First-principles data

Formula  Space group  Case  Functional  Remark  Result
Sn$_3$Pb$_5$Se$_7$Te  #6  -  rev-vdW-DF2  doubtful: the gap is so narrow that the bands may be inverted  hole mass (harmonic mean over directions) 0.284 m_e
SnGeSe4  C2/m  P-3m1 order  PBE+D3(BJ)  doubtful  density of states within about 0.4 eV of the Fermi level 0.242 states/eV per atom
Fe$_3$Ni$_4$  #12  -  DFT-PBE  -  volume 11.3 Å³ per atom
Ba$_2$ZrTiO$_6$  #225  P = 7.5 GPa  DFT-PBE  doubtful  hole mass (harmonic mean over directions) 1.213 m_e